Simulation summary

GaCo₃Mn₃Ge (P4mm, tetragonal), uniaxially strained by -2% along [001] by DFT (PBEsol) => mean transverse strain 0.856 %
Ga₂SiTe (P3m1, trigonal), +2% (0001) biaxial strain by DFT-LDA (remark: without LO-TO splitting) => highest zone-center phonon frequency 358 cm⁻¹
In₅PAs₂Sb₂ (R3m, rhombohedral), under 1 GPa by DFT (PBE) => lattice constant a 4.434 Å, lattice constant c 54.45 Å, density 5.365 g/cm³, mean distance to the nearest neighbour 2.683 Å, shortest distance from In to its first shell of neighbours 2.562 Å, longest distance from In to its first shell of neighbours 2.847 Å
Al₃Mo (I4/mmm, tetragonal), uniaxially strained by +0.8% along [110] by r2SCAN meta-GGA => density of states within about 0.2 eV of the Fermi level 0.687 states/eV per atom, mean Fermi velocity 3.502 10⁵ m/s, energy relative to the unstrained cell 0.837 meV/atom, uniaxial stress, positive in tension 2.361 GPa